calcium lanthanum silver selenide Ca2LaAgSe4 (space group Cmmm, #65) / HSE06 / a-axis lattice constant 8.281 angstrom / b-axis length 12.00 angstrom / c-axis length 4.284 angstrom / density 5.015 g cm⁻³ / mean NN distance 2.974 angstrom